Calculated properties

Within DFT (r2SCAN), Sr$_2$CrMn$_2$As$_2$O$_2$ in I4/mmm, tetragonal is found to have a density of 5.43 g/cm³, an energy above competing phases of -44 meV/atom and a cohesive energy of 4.46 eV/atom.
Within DFT (r2SCAN), Ti3N4 in P2/c is found to have a density of 4.47 g/cm³ and a cohesive energy of 6.33 eV/atom.
LiYBi$_2$ in P4/nmm, tetragonal was studied in DFT (r2SCAN), where its density equals 8.08 g/cm³, its energy above competing phases equals 49 meV/atom, its cohesive energy equals 3.30 eV/atom and its states at Fermi level equals 0.31 per eV per atom.
SrYbAuAs in F$\bar{4}$3m, cubic was studied in DFT (PBE), where its density equals 8.61 g/cm³ and its cohesive energy equals 3.27 eV/atom.
Within DFT (r2SCAN), Ti$_5$Al$_2$B$_4$ in Immm, orthorhombic is found to have a density of 4.27 g/cm³, an energy above competing phases of 23 meV/atom, a cohesive energy of 5.80 eV/atom and a states at Fermi level of 0.45 per eV per atom.
Within DFT (PBEsol), MnFeS$_2$ in Pccm, orthorhombic is found to have a density of 4.47 g/cm³ and a states at Fermi level of 0.74 per eV per atom.
Within DFT (r2SCAN), ZrReP in Pnma, orthorhombic is found to have a density of 10.87 g/cm³, a cohesive energy of 6.44 eV/atom and a states at Fermi level of 0.43 per eV per atom.
Within DFT (PBE), Rb$_2$PtO$_2$ in Immm, orthorhombic is found to have a density of 6.96 g/cm³, an energy above competing phases of 72 meV/atom and a cohesive energy of 3.63 eV/atom.